Calculated properties

We ran RPBE on off-center O on Co's site in CoSi2 (Fm-3m) (remark: not checked against measurements) and found that its formation energy relative to the most stable O site in the extreme Co-rich limit, where a native defect has zero formation energy is 0.24 eV.
We ran RPBE on O(i) in platinum silicide (PtSi) (Pnma, No. 62) (remark: not checked against measurements; a lower pair with a displaced host atom isn't counted; the crystal distorts easily, so it may depend on the cell; may depend on the cell's size) and found that its formation energy relative to the most stable O site in the extreme Pt-rich limit, where a native defect has zero formation energy is 1.46 eV, its formation energy relative to the most stable O site in the extreme Si-rich limit, where a native defect has zero formation energy is 2.04 eV and its formation energy above that of the most favorable O site, for chemical potentials at the middle of their allowed range is 1.75 eV.
When interstitial O next to a vacancy of Al in Al3Ti (I4/mmm) (vacancy on the 4d Al site, in a hole beside the vacant site, D022 structure) is calculated with RPBE (remark: not checked against measurements), the formation energy relative to the most stable O site in the extreme Al-rich limit, where a native defect has zero formation energy is 2.17 eV, the formation energy relative to the most stable O site in the extreme Ti-rich limit, where a native defect has zero formation energy is 1.03 eV and the formation energy above that of the most favorable O site, for chemical potentials at the middle of their allowed range is 1.33 eV.
We ran RPBE on a nearest-neighbor O(i)–V(Lu) pair in Al3Lu intermetallic (Pm-3m, No. 221) (remark: not checked against measurements) and found that its formation energy relative to the most stable O site in the extreme Al-rich limit, where a native defect has zero formation energy is 0.00 eV, its formation energy relative to the most stable O site in the extreme Lu-rich limit, where a native defect has zero formation energy is 2.29 eV and its formation energy above that of the most favorable O site, for chemical potentials at the middle of their allowed range is 1.05 eV.
We ran RPBE on a nearest-neighbor O(i)–V(Al) pair in Cu2Al3 intermetallic (P-3m1, No. 164) (vacancy on Al Wyckoff site 2d) (remark: not checked against measurements; a lower pair with a displaced host atom isn't counted; only metastable, as the same atoms are lower as a pair) and found that its formation energy relative to the most stable O site in the extreme Cu-rich limit, where a native defect has zero formation energy is 1.03 eV, its formation energy relative to the most stable O site in the extreme Al-rich limit, where a native defect has zero formation energy is 1.53 eV and its formation energy above that of the most favorable O site, for chemical potentials at the middle of their allowed range is 1.26 eV.
We ran RPBE on a nearest-neighbor O(i)–V(Al) pair in tantalum trialuminide (Al3Ta) (I4/mmm, No. 139) (vacancy at the 2b Wyckoff position of Al, Strukturbericht D0_22) (remark: not checked against measurements; probably only metastable against splitting into two defects) and found that its formation energy relative to the most stable O site in the extreme Al-rich limit, where a native defect has zero formation energy is 3.05 eV, its formation energy relative to the most stable O site in the extreme Ta-rich limit, where a native defect has zero formation energy is 0.49 eV and its formation energy above that of the most favorable O site, for chemical potentials at the middle of their allowed range is 1.70 eV.
We ran DFT (PBEsol) on a nearest-neighbor O(i)–V(Al) pair in Zr3Al intermetallic (Pm-3m, No. 221) (remark: not checked against measurements) and found that its formation energy relative to the most stable O site in the extreme Zr-rich limit, where a native defect has zero formation energy is 1.42 eV, its formation energy relative to the most stable O site in the extreme Al-rich limit, where a native defect has zero formation energy is 2.73 eV and its formation energy above that of the most favorable O site, for chemical potentials at the middle of their allowed range is 2.07 eV.
When a nearest-neighbor O(i)–V(Mo) pair in Al5Mo intermetallic (R-3c, No. 167) is calculated with DFT (r2SCAN) (remark: not checked against measurements), the formation energy relative to the most stable O site in the extreme Al-rich limit, where a native defect has zero formation energy is 0.12 eV, the formation energy relative to the most stable O site in the extreme Mo-rich limit, where a native defect has zero formation energy is 2.85 eV and the formation energy above that of the most favorable O site, for chemical potentials at the middle of their allowed range is 1.48 eV.